First-principles data

Cu2CrAlO4 (C2/m) by PBEsol -> net spin moment 0.00 μB/atom
infinite-layer LaNiO₂, biaxially strained by -2% in the (100) plane by LDA (VWN) -> net spin moment 0.00 μB/atom
Cr3Co6In2Ga (Immm) by PBEsol -> net spin moment 0.77 μB/atom
CoC₂N₂S₂ (No. 12), P = 1.5 GPa by HSE06 -> net spin moment 0.43 μB/atom
EuSb₂O₄I (No. 123) by r2SCAN -> net spin moment 0.76 μB/atom
CuSiO₃ (No. 51), uniaxially strained by -3% along [010] by HSE06+D3(BJ) (remark: not the ground state) -> net spin moment 0.20 μB/atom
NbAgCo4 (F-43m) by PBEsol (remark: doubtful) -> net spin moment 0.47 μB/atom
Co₃In₂B₂ (No. 65) by OFR2 -> net spin moment 0.07 μB/atom